DFT results

anatase titanium dioxide, Ni incorporated on the Ti sublattice (Ni(Ti)), charge -1, spin 1/2, about D2d symmetry by r²SCAN on HSE06 geometries -> sum of Ni atomic spin populations 0.88 electrons, sum of O atomic spin populations 0.04 electrons, sum of Ti atomic spin populations 0.08 electrons